Calculated properties

HSE06 gives Ba5SeS3Te [Imm2] a calculated band-gap energy of 2.61 eV.